1. NiO, sheet: WC magnetic moment 0.53 μ_B/atom
2. MnFePtNi [Pmmm]: r²SCAN magnetic moment 0.00 μ_B/atom
3. Ru₇Si₂O₁₂ [C2/c], in the Fe₇Si₂O₁₂ lattice: HSE magnetic moment 0.24 μ_B/atom
4. Ni₂Fe₂Co₂Pd [Cm], R3m ordered phase, 25% dissimilar pairs: r²SCAN magnetic moment 1.57 μ_B/atom
5. Fe6Cu3PdIr2 [P4/mmm]: BLYP magnetic moment 1.29 μ_B/atom
6. MoCr2AlC2 [P63/mmc]: r²SCAN magnetic moment 0.64 μ_B/atom
7. CrPtF₆ [P-1], AFM, alternating (010) planes: SOGGA magnetic moment 0.00 μ_B/atom
8. W₄CoAl₃ [Cm], in the Ti₄CoAl₃ lattice: HISS magnetic moment 0.27 μ_B/atom
9. Ba₂LaCoO₆ [Fm-3m], (001)-plane biaxial strain: +1%: GGA-PBEsol magnetic moment 0.20 μ_B/atom
10. FeCu₂ [Fmmm], (001)-plane biaxial strain: +0.75%: GGA-PBEsol (remark: not the ground state) magnetic moment 0.00 μ_B/atom
11. Ti₆IrCo [I4/mmm], +2.25% shear, axes [110] and [001]: GGA-PBEsol magnetic moment 0.07 μ_B/atom
12. Co₂Pt₂Ni₃ [C2/m], +0.8% uniaxial deformation along [010]: DFT-LDA magnetic moment 0.86 μ_B/atom
13. Ca₂RuBiO₆ [Fm-3m]: MVS magnetic moment 0.30 μ_B/atom
14. Ca₃V₂O₆ [R-3c]: HSE magnetic moment 0.36 μ_B/atom
15. Mn₄Pd₃Ni [I4/mmm], in the Mn₄Co₃Ni lattice: r²SCAN magnetic moment 2.23 μ_B/atom
16. FeIr₇ [Fm-3m]: vdW-DF-cx magnetic moment 0.00 μ_B/atom
17. FeMnO₃ [P2₁/m]: r²SCAN magnetic moment 1.40 μ_B/atom
18. RbTmO₂ [R-3m]: r²SCAN magnetic moment 0.50 μ_B/atom
19. FePd₄Ni₄ [I4/mmm], (110)-plane biaxial strain: +3%: GGA-PBEsol magnetic moment 0.78 μ_B/atom
20. MnNiSn [Cmcm]: GGA-PBEsol magnetic moment 1.10 μ_B/atom
21. FeCo₃Zn₄ [P4/mmm]: OFR2 magnetic moment 0.77 μ_B/atom
22. KReBr6 [R-3]: revTPSS magnetic moment 0.25 μ_B/atom
23. FePt₆Pd [Pmm2]: GGA-PBEsol magnetic moment 0.57 μ_B/atom
24. Co₃RuNi₄ [P4/mmm]: r²SCAN magnetic moment 1.12 μ_B/atom